First-principles data

(110) silicon with a nitrided SiO2 dielectric, Si atom (bonded to 1 O at 1.62 Å, 1 N at 1.75 Å and 2 Si at 2.30 to 2.38 Å; 1.8 Å from the defect's centre; 0.8 Å into the Si from the interface) at an N dangling bond (backed by two Si) (charge 0; spin moment 1 μB; 0.2 Å into the Si from the interface) in a stack / HSE06 ΔSCF (remark: atoms' shifts narrowly missed their lab check; one small model of the interface; the mean of any spin-split line; the defect has rebonded away from its first site; the frozen core made Si's shifts 12% too large in test molecules) / core-level Si 2p binding-energy shift (relative to the mean line inside the Si without the defect): 1.31 eV
diamond cubic Si [Fd-3m], N_i–Sn_Si pair, charge -1, atom: Si with 1 N at 1.74 Å, 2 Si at 2.33 Å and 1 Sn at 2.61 Å, 1.7 Å from the defect / PBEsol ΔSCF on r2SCAN geometries (remark: such values missed their lab check; one k-point can split like atoms by about 0.3 eV; the frozen core may make Si's shifts 10 to 20% too large) / core-level Si 2p binding-energy shift (relative to the perfect crystal): 0.23 eV